Simulation summary

crystal, case, method, remark, log10 of the rate constant in s⁻¹ for reaction from the adsorbed state at 25 °C, log10 of the rate constant in s⁻¹ for reaction from the adsorbed state at 250 °C, log10 of the rate constant in s⁻¹ for reaction from the adsorbed state at 600 °C
β-Si₃N₄(0001) slab capped with 6.0 NH₂/nm² and 6.0 NH/nm², "etch step (*N)2(*NH)Si(OCH3) + HCl(g) → (*N)2(*NH)SiCl + CH3OH(g) (HCl replacing OCH3), computational cell spanning 1.50 nm² in the surface plane", transition-state theory on HSE06-D3(BJ)//r2SCAN+rVV10 with a CCSD(T) cluster correction, r2SCAN+rVV10 missed its lab check on barriers; a higher saddle may lie on the way; a proton is already shared or passed in the adsorbed state; the saddle may be that of another motion, -29.4, -10.9, -1.0